Crystal & Space group & System & Functional & Remark & Result \\
\hline
Pd6CuAl2 & #69 & - & DFT (r2SCAN) & - & volume per atom 14.1 Å³ per atom \\
C10H14O4Pt & #2 & (001)-plane biaxial strain: -2.4%, cell clamped out of plane & r²SCAN+D3(BJ) & - & conduction-band effective mass 2.50 m0 \\
Ba2FeIrO6 & #164 & - & PBE+U & - & net spin moment 0.08 μB per atom \\
BaSr3O3 & #44 & (001)-plane biaxial strain: -1% & DFT (PBEsol) & - & volume per atom 26.8 Å³ per atom \\
Cr2CN & Pmma & - & OFR2 & - & calculated band gap 0.00 eV \\
W4SeTe7 & P3m1 & - & r²SCAN+rVV10 & doubtful: two programs disagree under rev-vdW-DF2 & unit-cell edge length c 28.23 Å \\
VMo3 & #225 & under 5 GPa & optB88-vdW & - & elastic tensor component C44 86.58 GPa; isotropic Poisson ratio (VRH) 0.321; v_L (polycrystal) 6.597 km/s; speed of sound (shear waves, polycrystal) 3.386 km/s; elastic-constant Debye temperature T_D 458.2 K \\
In2FeCo9N3 & #164 & - & DFT (r2SCAN) & - & volume per atom 10.9 Å³ per atom \\